Computed values

SrCaFeNbO6 in F-43m, at 20 GPa; revTPSS; magnetic moment 0.10 μB per atom
TaCrO4 in No. 31, ferromagnetic order; DFT (PBEsol); magnetic moment 0.50 μB per atom